First-principles data

amorphous InGaZnO4, In atom (bonded to 5 O at 2.09 to 2.41 Å), defect-free, quenched sample 6
functional: r²SCAN with semicore states
remark: such values missed their lab check, which had only other elements; a learned potential made the glass
¹¹⁵In C_Q: -269 MHz